Relaxed structures from a DFT study of an ordered monolayer of the phosphonic acid C4H11O3P (R-PO(OH)2 → RPO3H* + ½ H2, R = butyl) on bare Nb(110)

They can include metastable forms, forms that only their symmetry keeps from distorting, and reference structures, such as a clean host or a free molecule. Many lattices were held, and may come from another functional. Learned potentials proposed many of the starting structures, and made any amorphous part.

A slab (8 C, 20 H, 20 Nb, 6 O and 2 P atoms), relaxed in rev-vdW-DF2 with the first 10 atoms held:
56
Lattice="2.8527 8.0686 0 -3.8036 2.6895 0 0 0 36" pbc="T T F"
Nb -1.902 1.345 1
Nb -2.853 4.034 1
Nb 0 4.034 1
Nb -0.951 6.724 1
Nb 1.902 6.724 1
Nb 0 0 3.329
Nb -0.951 2.69 3.329
Nb -1.902 5.379 3.329
Nb 0.951 5.379 3.329
Nb 0 8.069 3.329
Nb -0.98 6.725 5.637
Nb 1.908 6.751 5.579
Nb -1.883 1.339 5.65
Nb -2.832 4.03 5.693
Nb -0.015 4.024 5.674
Nb 0.959 5.446 7.753
Nb -0.034 8.085 7.935
Nb -0.954 10.733 7.868
Nb -0.978 2.654 8.007
Nb -1.85 5.349 8.02
O 1.296 4.231 9.627
O -0.522 1.133 9.831
O -1.214 4.06 9.936
O 0.051 8.063 10.179
P 0.145 4.407 10.642
H -2.053 3.009 10.741
H -0.015 6.69 10.711
P 1.167 8.917 10.816
O -2.285 2.214 11.333
O 0.062 5.824 11.288
H 0.514 2.343 11.775
C 0.538 3.399 12.085
H 1.969 7.073 12.082
H -2.2 6.324 12.266
C 1.696 8.109 12.337
H -0.231 0.532 12.672
H -0.311 7.713 13.094
H -1.345 3.408 13.172
C -0.288 3.668 13.349
C 0.643 8.143 13.453
H -0.259 4.748 13.579
H 0.428 9.191 13.73
H 0.249 1.803 14.316
H 1.301 6.317 14.4
C 0.234 2.882 14.554
H -2.516 5.85 14.741
C 1.117 7.369 14.685
H 2.097 7.771 15.009
H -0.854 7.029 15.556
H -1.649 2.819 15.652
C -0.599 3.117 15.813
C 0.129 7.435 15.848
H -0.597 4.183 16.096
H -0.029 8.475 16.177
H -0.213 2.541 16.668
H 0.485 6.858 16.715

A slab (8 C, 20 H, 20 Nb, 6 O and 2 P atoms), relaxed in rev-vdW-DF2 with the first 10 atoms held:
56
Lattice="2.8527 8.0686 0 -3.8036 2.6895 0 0 0 36" pbc="T T F"
Nb -1.902 1.345 1
Nb -2.853 4.034 1
Nb 0 4.034 1
Nb -0.951 6.724 1
Nb 1.902 6.724 1
Nb 0 0 3.329
Nb -0.951 2.69 3.329
Nb -1.902 5.379 3.329
Nb 0.951 5.379 3.329
Nb 0 8.069 3.329
Nb -1.899 1.364 5.626
Nb -0.006 4.029 5.648
Nb -0.945 6.708 5.612
Nb 1.916 6.723 5.632
Nb -2.852 4.05 5.656
Nb 0.048 8.046 7.735
Nb -0.01 0.074 7.944
Nb 0.975 5.312 7.916
Nb -0.968 2.708 8.077
Nb -1.891 5.373 8.095
O 1.36 5.546 10.068
O -1.252 2.724 10.227
O -1.775 5.238 10.202
O 2.592 7.824 10.177
O 0.024 8.247 10.179
H 0.927 8.645 10.344
P -1.286 9.06 10.638
P -1.382 4.021 11.058
H 0.65 4.669 11.128
O -0.014 4.3 11.808
H 0.277 1.308 12.027
C -2.519 3.841 12.445
C -1.335 8.869 12.428
H -1.463 7.784 12.588
H 0.397 6.697 12.719
H -2.453 2.79 12.773
H -0.341 9.121 12.829
H 1.531 8.035 13.03
C 1.374 6.949 13.162
H -2.279 5.81 13.326
C -2.267 4.756 13.65
H -1.266 4.552 14.069
H -0.522 2.111 14.305
C 0.468 1.85 14.726
H 1.19 5.515 14.749
C 1.372 6.6 14.651
H -3.382 3.462 14.972
H 2.377 6.781 15.067
H -0.676 7.17 15.097
H 0.522 8.452 15.409
C 0.34 7.365 15.465
H 0.715 3.731 15.81
C 0.712 2.647 16.006
H -2.119 5.077 16.455
H 0.37 7.079 16.529
H -0.067 2.448 16.759

A slab (8 C, 20 H, 20 Nb, 6 O and 2 P atoms), relaxed in rev-vdW-DF2 with the first 10 atoms held:
56
Lattice="2.8527 8.0686 0 -3.8036 2.6895 0 0 0 36" pbc="T T F"
Nb -1.902 1.345 1
Nb -2.853 4.034 1
Nb 0 4.034 1
Nb -0.951 6.724 1
Nb 1.902 6.724 1
Nb 0 0 3.329
Nb -0.951 2.69 3.329
Nb -1.902 5.379 3.329
Nb 0.951 5.379 3.329
Nb 0 8.069 3.329
Nb -1.921 1.359 5.644
Nb -2.852 4.036 5.633
Nb 0.026 4.021 5.649
Nb -0.934 6.724 5.639
Nb 1.899 6.729 5.632
Nb -1.811 5.37 7.8
Nb -0.041 0.031 7.941
Nb 0.955 5.418 7.9
Nb -1.005 2.67 7.966
Nb 0.042 8.072 8.012
O 1.356 3.977 9.601
O -3.487 2.707 10.086
O -0.796 2.774 10.133
O -0.192 8.253 10.222
P 0.535 3.254 10.714
H -2.657 3.868 10.753
H 0.873 7.299 10.838
P -0.761 9.498 10.931
O -2.438 4.72 11.269
O 1.524 6.67 11.319
H -0.106 5.197 11.914
C 0.426 4.277 12.185
H -1.69 1.671 12.25
H 1.473 4.558 12.381
C 0.09 9.691 12.499
H -3.062 2.62 12.872
H 0.188 7.648 13.235
H -1.255 3.484 13.281
C -0.186 3.665 13.445
C -0.171 8.635 13.579
H 0.287 2.692 13.677
H -1.256 8.546 13.757
H -0.433 5.608 14.336
C -0.037 4.619 14.632
H -1.256 1.123 14.696
H 1.037 4.77 14.848
C 0.522 9.019 14.891
H 0.118 9.99 15.228
H -1.835 4.055 15.729
H 0.888 7.047 15.753
C -0.749 4.147 15.897
C 0.37 7.986 16.006
H -0.377 3.162 16.225
H -0.69 7.744 16.191
H -0.6 4.855 16.728
H 0.795 8.359 16.951

A slab (8 C, 20 H, 20 Nb, 6 O and 2 P atoms), relaxed in rev-vdW-DF2 with the first 10 atoms held:
56
Lattice="2.8527 8.0686 0 -3.8036 2.6895 0 0 0 36" pbc="T T F"
Nb -1.902 1.345 1
Nb -2.853 4.034 1
Nb 0 4.034 1
Nb -0.951 6.724 1
Nb 1.902 6.724 1
Nb 0 0 3.329
Nb -0.951 2.69 3.329
Nb -1.902 5.379 3.329
Nb 0.951 5.379 3.329
Nb 0 8.069 3.329
Nb -1.918 1.357 5.647
Nb -2.844 4.029 5.637
Nb 0.029 4.018 5.647
Nb -0.94 6.728 5.637
Nb 1.893 6.734 5.633
Nb -1.805 5.37 7.797
Nb -0.034 0.025 7.95
Nb 0.941 5.431 7.898
Nb -0.985 2.652 7.962
Nb 0.032 8.087 8.024
O 1.344 3.992 9.58
O -3.487 2.704 10.09
O -0.771 2.734 10.138
O -0.214 8.252 10.239
P 0.563 3.233 10.697
H -2.601 3.853 10.709
H 0.868 7.301 10.869
P -0.763 9.506 10.949
O -2.358 4.712 11.199
O 1.525 6.694 11.367
H -0.049 5.139 12.002
C 0.493 4.208 12.202
H -1.667 1.547 12.264
H 1.55 4.481 12.358
C 0.113 9.698 12.506
H -2.921 2.671 12.829
H -0.148 7.685 13.293
H 0.232 2.449 13.479
C -0.046 3.519 13.462
H -1.145 3.571 13.461
C -0.286 8.731 13.626
H -1.359 8.86 13.849
H 0.324 5.288 14.636
C 0.499 4.199 14.721
H -2.208 6.757 14.746
H 1.601 8.779 14.682
C 0.533 8.975 14.896
H -2.384 1.977 15.159
H 0.132 7.058 15.87
C -0.106 3.686 16.025
H 0.064 2.603 16.147
H -1.195 3.859 16.057
C 0.079 8.137 16.09
H -0.963 8.369 16.364
H 0.336 4.194 16.897
H 0.708 8.327 16.974

A slab (8 C, 20 H, 20 Nb, 6 O and 2 P atoms), relaxed in rev-vdW-DF2 with the first 10 atoms held:
56
Lattice="2.8527 8.0686 0 -3.8036 2.6895 0 0 0 36" pbc="T T F"
Nb -1.902 1.345 1
Nb -2.853 4.034 1
Nb 0 4.034 1
Nb -0.951 6.724 1
Nb 1.902 6.724 1
Nb 0 0 3.329
Nb -0.951 2.69 3.329
Nb -1.902 5.379 3.329
Nb 0.951 5.379 3.329
Nb 0 8.069 3.329
Nb -2.816 4.031 5.643
Nb 0.02 4.037 5.647
Nb 1.887 6.735 5.638
Nb 0.931 9.38 5.606
Nb -0.971 6.732 5.677
Nb -0.948 2.608 7.724
Nb 0.976 5.452 7.887
Nb -1.862 5.427 7.997
Nb 2.778 8.06 7.975
Nb 0.041 8.093 8.095
O -1.241 3.871 9.545
O 1.257 4.13 9.782
O -3.574 2.72 10.136
O -0.085 8.325 10.363
P -0.046 3.756 10.533
H 0.171 1.455 10.619
H 0.92 7.241 11.008
P -0.733 9.544 11.044
O 0.066 2.322 11.168
O 1.568 6.599 11.465
H -0.53 5.768 11.755
C -0.518 4.696 11.997
H -1.576 4.408 12.131
H -1.712 2.119 12.316
C 0.103 9.943 12.588
H -3.231 2.805 12.949
H 1.309 4.741 13.165
C 0.273 4.378 13.268
H 0.536 7.94 13.307
H 0.336 3.283 13.394
C 0.105 8.881 13.692
H -0.929 8.654 14.01
H -0.399 6.081 14.428
C -0.376 4.981 14.516
H -0.916 1.565 14.553
H -1.435 4.659 14.561
C 0.923 9.354 14.899
H -2.379 2.213 15.302
H 1.523 7.39 15.633
C 0.337 4.57 15.804
H 1.398 4.871 15.787
H 0.31 3.475 15.937
C 1.032 8.305 16.004
H 0.038 8.017 16.384
H -0.127 5.029 16.691
H 1.619 8.679 16.858

A slab (4 C, 10 H, 12 Nb, 3 O and 1 P atoms), relaxed in rev-vdW-DF2 with the first 6 atoms held:
30
Lattice="0.9509 5.3791 0 -3.8036 2.6895 0 0 0 36" pbc="T T F"
Nb -1.902 1.345 1
Nb -2.853 4.034 1
Nb 0 4.034 1
Nb 0 0 3.329
Nb -0.951 2.689 3.329
Nb -1.902 5.379 3.329
Nb -1.896 1.357 5.668
Nb -2.859 4.018 5.668
Nb -0.001 4.031 5.663
Nb -1.904 5.374 7.72
Nb -3.784 2.71 8.112
Nb -0.95 2.682 8.067
O -3.604 2.635 10.217
O -1.033 2.864 10.244
H -3.361 5.102 10.865
P -2.368 3.146 10.97
O -2.503 4.71 11.235
H -1.2 6.664 12.397
C -2.298 2.364 12.59
H -3.301 2.476 13.042
H -0.22 2.808 13.047
C -1.212 2.924 13.517
H -1.367 4.01 13.654
H -1.136 1.139 14.736
C -1.204 2.234 14.883
H -2.882 5.195 15.293
H -2.17 2.414 15.39
C -0.053 2.707 15.77
H -0.112 3.793 15.954
H -0.057 2.201 16.748

A slab (4 C, 10 H, 12 Nb, 3 O and 1 P atoms), relaxed in rev-vdW-DF2 with the first 6 atoms held:
30
Lattice="0.9509 5.3791 0 -3.8036 2.6895 0 0 0 36" pbc="T T F"
Nb -1.902 1.345 1
Nb -2.853 4.034 1
Nb 0 4.034 1
Nb 0 0 3.329
Nb -0.951 2.689 3.329
Nb -1.902 5.379 3.329
Nb -2.853 4.038 5.662
Nb 0.003 4.048 5.667
Nb -0.959 6.709 5.667
Nb -0.954 2.691 7.714
Nb -1.904 5.383 8.085
Nb 0.931 5.36 8.103
O 0.763 5.505 10.205
O -1.807 5.206 10.251
H 0.539 3.091 10.984
P -0.464 5.045 11.005
O -0.248 3.527 11.442
H -1.791 1.656 12.158
C -0.616 6.011 12.51
H -3.244 3.589 12.821
H -1.51 5.648 13.049
C -0.335 0.643 13.419
H 0.791 5.011 13.831
H -0.656 2.654 14.118
C -0.496 1.653 14.559
H -2.175 4.627 14.98
H -1.416 1.415 15.125
C -3.107 4.377 15.513
H -2.954 3.399 15.999
H -3.251 5.127 16.307

A slab (4 C, 10 H, 12 Nb, 3 O and 1 P atoms), relaxed in rev-vdW-DF2 with the first 6 atoms held:
30
Lattice="0.9509 5.3791 0 -3.8036 2.6895 0 0 0 36" pbc="T T F"
Nb -1.902 1.345 1
Nb -2.853 4.034 1
Nb 0 4.034 1
Nb 0 0 3.329
Nb -0.951 2.689 3.329
Nb -1.902 5.379 3.329
Nb -1.873 1.364 5.666
Nb -2.849 4.034 5.697
Nb -0.032 4 5.651
Nb -2.856 7.978 7.837
Nb -1.912 5.429 7.911
Nb -0.932 2.701 8.098
O -0.339 1.193 9.725
O -1.599 4.159 9.833
H -1.719 7.069 10.438
P -2.882 3.797 10.622
O -2.749 2.325 11.225
H 0.455 3.152 11.667
C -3.104 4.839 12.06
H -1 5.195 12.44
H -0.209 1.782 12.572
C -1.901 4.898 13.009
H -1.698 3.892 13.42
H -2.339 6.884 13.718
C -2.136 5.889 14.152
H -0.984 0.895 14.597
H -3.049 5.597 14.704
C -0.956 5.972 15.12
H -0.759 4.998 15.596
H -1.143 6.705 15.92

A slab (8 C, 20 H, 28 Nb, 6 O and 2 P atoms), relaxed in rev-vdW-DF2 with the first 14 atoms held:
64
Lattice="4.7545 10.7582 0 -3.8036 2.6895 0 0 0 36" pbc="T T F"
Nb -1.902 1.345 1
Nb -2.853 4.034 1
Nb 0 4.034 1
Nb -0.951 6.724 1
Nb 1.902 6.724 1
Nb 0.951 9.413 1
Nb 3.804 9.413 1
Nb 0 0 3.329
Nb -0.951 2.689 3.329
Nb -1.902 5.379 3.329
Nb 0.951 5.379 3.329
Nb 0 8.069 3.329
Nb 2.853 8.069 3.329
Nb 1.902 10.758 3.329
Nb -2.841 4.036 5.61
Nb -0.014 4.052 5.65
Nb 1.854 6.704 5.616
Nb -1.01 6.744 5.692
Nb 0.979 9.407 5.668
Nb 3.852 9.394 5.689
Nb 2.869 12.067 5.665
Nb -0.873 2.683 7.761
Nb 2.81 7.956 7.776
Nb -3.69 2.694 7.925
Nb -1.981 5.408 7.995
Nb 0.866 5.432 8.025
Nb -0.139 8.126 8.031
Nb 1.989 10.73 8.025
O 2.528 9.177 9.681
O 1.275 12.085 9.73
O 0.641 5.506 10.267
O -0.144 7.966 10.26
H 1.318 4.058 10.539
O -1.808 5.989 10.516
P 3.797 9.146 10.568
P -0.324 6.554 10.829
H 0.065 9.613 10.855
H 3.478 11.348 11.23
O 0.108 10.476 11.373
C 3.682 10.43 11.814
H -2.734 2.61 12.003
H 2.786 10.232 12.429
C -0.177 6.618 12.625
H 1.982 6.798 12.552
C 1.139 13.297 12.666
H 1.14 8.329 12.753
H 0.03 1.987 12.858
H -0.255 5.579 12.992
H -1.054 7.164 13.019
C 1.134 7.272 13.075
H 1.288 12.409 13.308
C 0.108 1.11 13.529
H -1.55 3.947 13.881
H -0.822 1.092 14.126
C -2.492 3.957 14.456
H -0.277 10.151 14.459
C 1.365 7.195 14.584
H 2.628 8.965 14.756
H 1.39 6.134 14.897
H -2.535 4.9 15.023
C 2.664 7.889 14.997
H 0.509 7.651 15.115
H -2.44 3.13 15.184
H 2.851 7.794 16.077

A slab (8 C, 20 H, 28 Nb, 6 O and 2 P atoms), relaxed in rev-vdW-DF2 with the first 14 atoms held:
64
Lattice="4.7545 10.7582 0 -3.8036 2.6895 0 0 0 36" pbc="T T F"
Nb -1.902 1.345 1
Nb -2.853 4.034 1
Nb 0 4.034 1
Nb -0.951 6.724 1
Nb 1.902 6.724 1
Nb 0.951 9.413 1
Nb 3.804 9.413 1
Nb 0 0 3.329
Nb -0.951 2.689 3.329
Nb -1.902 5.379 3.329
Nb 0.951 5.379 3.329
Nb 0 8.069 3.329
Nb 2.853 8.069 3.329
Nb 1.902 10.758 3.329
Nb -2.803 4.043 5.613
Nb 1.881 6.72 5.616
Nb 0.04 4.023 5.691
Nb -0.95 6.723 5.658
Nb 0.941 9.444 5.664
Nb 3.776 9.421 5.696
Nb 2.849 12.095 5.661
Nb -3.754 2.752 7.806
Nb -0.083 8.087 7.768
Nb -0.812 2.631 7.85
Nb 2.749 8.034 7.906
Nb -1.848 5.362 8.008
Nb 1.86 10.768 8.05
Nb 1.002 5.383 8.165
O 1.303 12.289 9.746
O 2.549 9.365 9.751
O -1.859 4.971 10.198
O 0.709 5.132 10.32
H 0.472 2.548 10.493
O -0.509 2.865 10.523
P 3.821 9.568 10.608
P -0.557 4.457 10.829
H -1.219 0.967 10.918
H 0.313 10.039 11.231
O 3.681 10.909 11.465
C 0.141 10.955 11.83
H 1.804 8.055 12.103
H 1.06 11.133 12.418
H -2.819 4.039 12.58
C -0.718 4.594 12.619
C 2.714 8.105 12.728
H -0.833 5.672 12.839
H -1.03 8.651 12.913
H -1.732 2.712 12.978
H 0.233 4.27 13.08
C -1.91 3.789 13.155
H 2.612 8.994 13.379
C 2.807 6.84 13.585
H -0.013 9.499 14.089
H 0.702 6.818 14.161
H -0.491 0.784 14.547
C -2.186 4.019 14.641
C 1.697 6.751 14.631
H -2.361 5.098 14.818
H 1.535 12.889 14.991
C -3.392 3.212 15.124
H -1.29 3.753 15.233
H 1.742 5.804 15.192
H 1.774 7.574 15.359
H 0.201 0.7 16.189

A slab (8 C, 20 H, 28 Nb, 6 O and 2 P atoms), relaxed in rev-vdW-DF2 with the first 14 atoms held:
64
Lattice="4.7545 10.7582 0 -3.8036 2.6895 0 0 0 36" pbc="T T F"
Nb -1.902 1.345 1
Nb -2.853 4.034 1
Nb 0 4.034 1
Nb -0.951 6.724 1
Nb 1.902 6.724 1
Nb 0.951 9.413 1
Nb 3.804 9.413 1
Nb 0 0 3.329
Nb -0.951 2.689 3.329
Nb -1.902 5.379 3.329
Nb 0.951 5.379 3.329
Nb 0 8.069 3.329
Nb 2.853 8.069 3.329
Nb 1.902 10.758 3.329
Nb -2.861 4.017 5.65
Nb 0.051 4.045 5.605
Nb 0.925 9.406 5.627
Nb -0.913 6.718 5.684
Nb 1.9 6.718 5.673
Nb 3.787 9.439 5.673
Nb 2.823 12.107 5.704
Nb -0.903 2.747 7.827
Nb -1.783 5.316 7.752
Nb 2.765 8.076 7.775
Nb 1.791 10.725 7.915
Nb -0.037 0.025 8.059
Nb 0.997 5.333 8.062
Nb 0.048 8.04 8.176
O -0.613 1.532 9.748
O 1.59 12.076 9.764
O 1.039 4.923 10.231
O -0.2 7.853 10.317
P -1.89 1.506 10.624
H -0.385 5.328 10.723
P -1.449 7.238 10.944
H -2.055 3.683 11.007
O -1.331 5.639 10.968
H 3.092 10.027 11.235
O -1.999 2.829 11.507
C 2.986 10.951 11.835
H 0.857 10.779 12.221
H 3.937 11.097 12.378
C 2.2 5.048 12.667
H 2.084 6.148 12.661
C 1.798 10.849 12.798
H 0.091 4.551 12.856
H 1.847 8.716 13.099
H -0.641 7.514 13.163
H 1.184 3.276 13.394
C 1.034 4.371 13.401
H 1.737 11.77 13.406
C 1.927 9.631 13.717
H 2.938 9.616 14.162
H -0.141 9.66 14.428
C 0.876 4.858 14.843
H 0.749 5.958 14.844
C 0.883 9.614 14.833
H -1.252 4.412 15.009
H 1.807 4.657 15.406
H 0.962 8.703 15.448
C -0.311 4.201 15.546
H 1.013 10.48 15.502
H -0.191 3.106 15.581
H -0.423 4.56 16.579

A slab (8 C, 20 H, 28 Nb, 6 O and 2 P atoms), relaxed in rev-vdW-DF2 with the first 14 atoms held:
64
Lattice="-9.509 2.6895 0 -0.9509 -5.3791 0 0 0 36" pbc="T T F"
Nb -2.853 -4.034 1
Nb -9.509 -1.345 1
Nb -6.656 -1.345 1
Nb -3.804 -1.345 1
Nb -0.951 -1.345 1
Nb -7.607 1.345 1
Nb -4.754 1.345 1
Nb -7.607 -2.69 3.329
Nb -4.755 -2.69 3.329
Nb -1.902 -2.69 3.329
Nb -8.558 0 3.329
Nb -5.705 0 3.329
Nb -2.853 0 3.329
Nb 0 0 3.329
Nb -0.952 -1.352 5.65
Nb -4.759 1.338 5.649
Nb -2.852 -4.044 5.672
Nb -6.679 -1.359 5.66
Nb -3.787 -1.362 5.679
Nb -9.505 -1.323 5.654
Nb -7.615 1.37 5.659
Nb -10.436 -2.688 7.744
Nb -5.764 0.024 7.702
Nb -4.764 -2.757 7.857
Nb -1.875 -2.7 7.984
Nb -7.584 -2.635 8.143
Nb -2.902 -0.065 8.12
Nb -8.587 0.049 8.073
O -2.149 -2.837 10.173
O -3.21 -0.468 10.218
O -8.532 0.06 10.18
O -7.468 -2.294 10.336
O -4.62 -2.661 10.372
H -5.522 -2.279 10.569
P -3.225 -1.905 10.742
H -1.058 -3.973 10.881
P -8.392 -1.236 10.984
O -9.833 -1.854 11.269
H -5.702 -0.404 11.849
H -6.731 1.012 11.898
H -0.885 -1.433 12.261
C -3.001 -1.878 12.529
C -6.471 0.101 12.466
C -7.719 -0.781 12.597
H -1.885 -0.023 12.554
H -2.91 -2.926 12.864
C -1.736 -1.072 12.867
H -3.892 -1.454 13.022
H -3.866 0.898 13.036
H -5.858 -3.062 13.139
H -8.519 -0.233 13.129
H -7.52 -1.7 13.176
C -5.588 -3.997 13.655
C -5.86 0.48 13.816
H -8.806 2.169 14.067
H -1.342 -4.559 14.437
C -1.374 -1.122 14.351
H -5.583 -0.437 14.372
H -6.624 0.985 14.434
H -5.136 -3.732 14.624
H -1.16 -2.168 14.641
C -0.172 -0.234 14.673
H -2.244 -0.808 14.957
H -9.401 2.397 15.736

A slab (8 C, 20 H, 28 Nb, 6 O and 2 P atoms), relaxed in rev-vdW-DF2 with the first 14 atoms held:
64
Lattice="4.7545 10.7582 0 -3.8036 2.6895 0 0 0 36" pbc="T T F"
Nb -1.902 1.345 1
Nb -2.853 4.034 1
Nb 0 4.034 1
Nb -0.951 6.724 1
Nb 1.902 6.724 1
Nb 0.951 9.413 1
Nb 3.804 9.413 1
Nb 0 0 3.329
Nb -0.951 2.689 3.329
Nb -1.902 5.379 3.329
Nb 0.951 5.379 3.329
Nb 0 8.069 3.329
Nb 2.853 8.069 3.329
Nb 1.902 10.758 3.329
Nb -0.029 4.029 5.635
Nb -0.952 6.721 5.59
Nb -1.899 1.385 5.658
Nb -2.898 4.056 5.685
Nb 1.929 6.729 5.666
Nb 0.984 9.389 5.693
Nb 3.835 9.398 5.685
Nb 0.983 5.312 7.771
Nb -1.969 5.428 7.791
Nb 1.998 10.814 7.816
Nb 0.014 7.963 7.902
Nb 2.905 8.015 8.029
Nb -0.088 0.106 8.105
Nb -1.017 2.754 8.127
O 1.376 8.151 9.716
O 0.704 10.612 9.69
O -1.25 3.022 10.282
O 0.95 13.426 10.306
P 1.15 9.422 10.578
H 3.284 10.069 10.878
H 0.216 2.454 10.981
P -2.569 3.194 11.07
H 2.748 6.405 11.259
O 2.457 9.784 11.391
O -2.812 4.714 11.462
H 0.209 6.92 11.711
C -0.099 9.059 11.814
H 2.705 12.046 12.318
C 0.076 7.692 12.491
H -0.112 9.891 12.542
C -2.331 2.312 12.618
H 1.772 4.614 12.708
H 4.125 10.023 13.03
H -1.444 2.757 13.105
H 0.994 7.69 13.107
H -0.799 5.172 13.26
C -1.133 7.316 13.351
C 1.228 13.023 13.575
H 0.074 0.584 13.978
C -0.966 5.952 14.02
H -1.302 8.095 14.117
H 1.756 11.06 14.289
H -1.864 5.673 14.594
H -0.107 5.945 14.71
C 1.469 12.037 14.72
H 3.183 8.817 15.038
H 2.336 12.372 15.319
C 4.051 9.171 15.62
H 3.764 10.122 16.097
H 0.438 11.129 16.42

A slab (8 C, 20 H, 28 Nb, 6 O and 2 P atoms), relaxed in rev-vdW-DF2 with the first 14 atoms held:
64
Lattice="4.7545 10.7582 0 -3.8036 2.6895 0 0 0 36" pbc="T T F"
Nb -1.902 1.345 1
Nb -2.853 4.034 1
Nb 0 4.034 1
Nb -0.951 6.724 1
Nb 1.902 6.724 1
Nb 0.951 9.413 1
Nb 3.804 9.413 1
Nb 0 0 3.329
Nb -0.951 2.689 3.329
Nb -1.902 5.379 3.329
Nb 0.951 5.379 3.329
Nb 0 8.069 3.329
Nb 2.853 8.069 3.329
Nb 1.902 10.758 3.329
Nb -1.91 1.393 5.614
Nb -0.931 6.709 5.608
Nb 0.013 4.018 5.66
Nb -2.867 4.056 5.695
Nb 1.921 6.74 5.679
Nb 0.941 9.402 5.688
Nb 3.769 9.415 5.658
Nb 1.065 5.315 7.817
Nb 1.882 10.866 7.79
Nb -0.971 2.723 7.935
Nb -1.861 5.415 7.94
Nb -0.015 7.992 7.961
Nb 4.559 10.857 7.974
Nb 2.818 8.071 8.065
O -1.679 3.913 9.716
O 0.636 10.802 9.701
O 1.325 8.342 9.783
O -0.263 0.468 10.215
H 0.673 3.282 10.489
P 1.085 9.631 10.616
P -2.808 3.847 10.778
H 3.167 10.409 10.902
O 0.717 2.648 11.275
H 2.681 6.605 11.266
O 2.382 10.039 11.426
C -0.178 9.3 11.844
H -2.068 1.943 11.914
H 0.143 7.162 11.857
C -2.287 2.972 12.252
H -0.221 10.167 12.528
H -1.335 3.407 12.596
C -0.01 7.973 12.594
H 1.68 4.918 12.784
H 4.257 10.648 12.973
H 0.895 8.007 13.229
C -3.342 2.957 13.367
C -1.238 7.646 13.445
H -0.924 5.496 13.477
H 0.276 1.299 13.717
H 2.384 5.775 14.166
C -1.1 6.319 14.188
H 2.063 11.819 14.17
C -2.913 2.078 14.544
H -2.012 6.081 14.759
H -0.255 6.339 14.896
H -1.965 2.466 14.963
H 3.637 9.665 15.243
C 0.777 12.769 15.638
H -0.395 0.323 16.041
H 1.099 12.133 16.477
